Q: What does DFT-PBE give for the (10-1) surface plane of LiBaCuGe in P2<sub>1</sub>/m?
A: The surface formation energy is 0.52 J/m².

Q: What does DFT (r2SCAN) give for the (001) surface of Au2Pb in Pbcn?
A: The surface formation energy is 0.53 J/m².

Q: What does DFT (r2SCAN) give for the (001) surface plane of Y<sub>2</sub>Ru<sub>2</sub>Al in Immm?
A: The surface formation energy is 1.28 J/m².

Task: estimate the r²SCAN+rVV10 result for the (110) surface plane of Hf<sub>2</sub>CuSb<sub>3</sub> in P-4m2.
Answer: surface formation energy 0.84 J/m²

Task: estimate the DFT (r2SCAN) result for the (20-21) surface of BaPt5 in P6/mmm.
Answer: surface formation energy 1.47 J/m²

Task: estimate the r²SCAN+D4 result for the (11-2) surface of CdI in C2/m.
Answer: surface formation energy 0.18 J/m²

Task: estimate the DFT (r2SCAN) result for the (110) surface plane of Pt<sub>2</sub>ZnAl in Fm-3m.
Answer: surface formation energy 1.19 J/m²

Q: What does DFT (r2SCAN) give for the (113) surface plane of ZrIr<sub>4</sub>Pt<sub>2</sub>Al<sub>3</sub> in P4/mmm?
A: The surface formation energy is 2.43 J/m².